When the (11-20) surface of Zn2Ge3O8 [P63mc] is calculated with r2SCAN+U, the ionization energy is 7.3 eV.

When the AsGa₃Se₂Te (0 1 0) surface [Cm] is calculated with r2SCAN+rVV10, the ionization energy is 5.7 eV.